DFT results

r²SCAN + T-matrix and Boltzmann transport run on β-silicon carbide, W-on-Si substitution, charge state 0, 2 unpaired spins, defect concentration 1e20 cm⁻³ (remark: this method missed its lab check; leaves out scattering by the defect's spin or reorientation) finished: phonon thermal conductivity at 300 K with mean free paths limited to 20 nm by boundary scattering = 30.8 W/m-K, phonon thermal conductivity at 300 K with mean free paths limited to 100 nm by boundary scattering = 69.1 W/m-K, phonon thermal conductivity at 300 K with mean free paths limited to 1000 nm by boundary scattering = 108 W/m-K